First-principles data

Formula	Symmetry	Theory	Result
YMg4Pd15	P4/mmm	r2SCAN meta-GGA	Y-4d N(E_F) per eV per Y atom 0.51; Pd-4d N(E_F) per eV per Pd atom 0.90
KHf2S4	P2/m, no. 10	r2SCAN+rVV10	Hf-5d N(E_F) per eV per Hf atom 0.79; S-3p N(E_F) per eV per S atom 0.096
W2Ni5Pt5	C2/m, no. 12	r2SCAN meta-GGA	W-5d N(E_F) per eV per W atom 0.87; Ni-3d N(E_F) per eV per Ni atom 0.84; Pt-5d N(E_F) per eV per Pt atom 0.42
BaCd2F7	I4/mmm	r2SCAN meta-GGA	Ba-5d N(E_F) per eV per Ba atom 0.006; Cd-4d N(E_F) per eV per Cd atom 0.31; F-2p N(E_F) per eV per F atom 1.11